{"formula": "SrRh3Si7", "sg": "R-3c, no. 167", "xc": "DFT-r2SCAN", "average Sr Bader charge [e]": 1.32, "average Rh Bader charge [e]": -1.07, "average Si Bader charge [e]": 0.27}
{"formula": "PbCeF6", "sg": "P2/c, no. 13", "xc": "DFT-r2SCAN", "average Pb Bader charge [e]": 1.68, "average Ce Bader charge [e]": 2.68, "average F Bader charge [e]": -0.73}
{"formula": "Ta3Ru5", "sg": "Pbam", "xc": "DFT-r2SCAN", "average Ta Bader charge [e]": 1.38, "average Ru Bader charge [e]": -0.83}
{"formula": "Y2MnAgC", "sg": "P4/mmm, no. 123", "xc": "DFT-r2SCAN", "average Y Bader charge [e]": 1.69, "average Mn Bader charge [e]": 0.29, "average Ag Bader charge [e]": -1.61, "average C Bader charge [e]": -2.06}
{"formula": "C8H12F6N4O6S2Zn", "sg": "P-1", "xc": "r2SCAN+rVV10", "average F Bader charge [e]": -0.67}
{"formula": "Pt6Zn2B", "sg": "Fm-3m, no. 225", "xc": "DFT-r2SCAN", "average Pt Bader charge [e]": -0.36, "average Zn Bader charge [e]": 0.80, "average B Bader charge [e]": 0.55}
{"formula": "AcBiSnO6", "sg": "P-31c, no. 163", "xc": "DFT-r2SCAN", "average Bi Bader charge [e]": 2.60, "average Ac Bader charge [e]": 2.43, "average Sn Bader charge [e]": 2.55, "average O Bader charge [e]": -1.26}
{"formula": "FeSi-type OsSi", "sg": "P213", "xc": "DFT-r2SCAN", "average Os Bader charge [e]": -1.28, "average Si Bader charge [e]": 1.28}
{"formula": "Ta4Ru", "sg": "I4/m, no. 87", "xc": "DFT-r2SCAN", "average Ta Bader charge [e]": 0.33, "average Ru Bader charge [e]": -1.32}
{"formula": "Y2Al3Ge2", "sg": "C2/m, no. 12", "xc": "DFT-r2SCAN", "average Y Bader charge [e]": 1.50, "average Al Bader charge [e]": 0.16, "average Ge Bader charge [e]": -1.74}
{"formula": "AgZnIn2", "sg": "R-3m, no. 166", "xc": "DFT-r2SCAN", "average Ag Bader charge [e]": -0.25, "average Zn Bader charge [e]": -0.04, "average In Bader charge [e]": 0.14}
{"formula": "Ni3Cu", "sg": "C2/m, no. 12", "xc": "DFT-r2SCAN", "average Ni Bader charge [e]": -0.01, "average Cu Bader charge [e]": 0.03}
{"formula": "ordered In0.25Ga0.75Sb", "sg": "P-43m, no. 215", "xc": "r2SCAN+rVV10", "average In Bader charge [e]": 0.48, "average Ga Bader charge [e]": 0.38, "average Sb Bader charge [e]": -0.41}
{"formula": "K3NaNp2Se6", "sg": "C2/m, no. 12", "xc": "r2SCAN+rVV10", "average K Bader charge [e]": 0.80, "average Na Bader charge [e]": 0.86, "average Np Bader charge [e]": 1.93, "average Se Bader charge [e]": -1.19}
{"formula": "Cs6OS2", "sg": "P21/c", "xc": "r2SCAN+rVV10", "average Cs Bader charge [e]": 0.73, "average O Bader charge [e]": -1.41, "average S Bader charge [e]": -1.49}
{"formula": "Pd15AlSn4", "sg": "P4/mmm, no. 123", "xc": "DFT-r2SCAN", "average Pd Bader charge [e]": -0.35, "average Al Bader charge [e]": 1.71, "average Sn Bader charge [e]": 0.87}
{"formula": "Y2Pd4SnGe3", "sg": "P-4m2, no. 115", "xc": "DFT-r2SCAN", "average Y Bader charge [e]": 1.79, "average Pd Bader charge [e]": -0.85, "average Sn Bader charge [e]": 0.35, "average Ge Bader charge [e]": -0.17}
{"formula": "Heusler Co2HfSn", "sg": "Fm-3m", "xc": "DFT-r2SCAN", "average Co Bader charge [e]": -0.67, "average Hf Bader charge [e]": 1.47, "average Sn Bader charge [e]": -0.12}
{"formula": "Hf5Te8", "sg": "C2/m", "xc": "r2SCAN+rVV10", "average Hf Bader charge [e]": 1.63, "average Te Bader charge [e]": -1.02}
{"formula": "K3Pu3SbSe8", "sg": "R-3m, no. 166", "xc": "r2SCAN+rVV10", "average K Bader charge [e]": 0.81, "average Pu Bader charge [e]": 1.78, "average Sb Bader charge [e]": 1.07, "average Se Bader charge [e]": -1.11}
{"formula": "Rb2RuTe3O12", "sg": "R-3m, no. 166", "xc": "DFT-r2SCAN", "average Rb Bader charge [e]": 0.91, "average Ru Bader charge [e]": 2.01, "average Te Bader charge [e]": 3.45, "average O Bader charge [e]": -1.18}
{"formula": "CaPd2AsP", "sg": "I4/mmm", "xc": "DFT-r2SCAN", "average Ca Bader charge [e]": 1.46, "average Pd Bader charge [e]": -0.36, "average As Bader charge [e]": -0.16, "average P Bader charge [e]": -0.58}
{"formula": "KAgTeI6", "sg": "P312, no. 149", "xc": "r2SCAN+rVV10", "average K Bader charge [e]": 0.83, "average Ag Bader charge [e]": 0.41, "average Te Bader charge [e]": 0.94, "average I Bader charge [e]": -0.36}
{"formula": "AgGaSnSe4", "sg": "I-4, no. 82", "xc": "r2SCAN+rVV10", "average Ag Bader charge [e]": 0.31, "average Ga Bader charge [e]": 1.06, "average Sn Bader charge [e]": 1.26, "average Se Bader charge [e]": -0.66}